Simulation summary

We ran HSE06 on the point defect Sc$_\text{Al}$ in corundum (Al$_2$O$_3$) (remark: this charge state isn't settled) and found that its distance from the Sc atom to its nearest neighbour, O (charge 0) is 1.97 Å, its displacement of the Sc atom from the lattice site (charge 0) is 0.10 Å, its distance from the Sc atom to its nearest neighbour, O (charge -1) is 2.03 Å and its displacement of the Sc atom from the lattice site (charge -1) is 0.13 Å. We ran r2SCAN on the point defect Sc$_\text{Hf}$ in HfZrO$_4$ (Cmmm) and found that its distance from the Sc atom to its nearest neighbour, O (charge 0) is 2.06 Å and its displacement of the Sc atom from the lattice site (charge 0) is 0.11 Å.